RPBE ΔSCF on r2SCAN+rVV10 geometries run on clean RuAl(110), surface Ru atom (bonded to 6 Al and 4 Ru, and to C of the adsorbate; 0.1 Å above the adsorbate-free surface's top heavy atom; one of 2 alike) beside reacted CF2 (split into CF (on Ru) and F (on Al)), areal coverage of 1.00 per square nanometer (remark: its lab check passed, but had no case like this; other products may be lower) finished: Ru 3d5/2 binding energy shift relative to the substrate peak = 0.42 eV